Calculated properties

We ran r2SCAN meta-GGA on monoclinic BiCuO3 (P2_1/c, monoclinic) and found that its distance to the next valence band is 0.23 eV.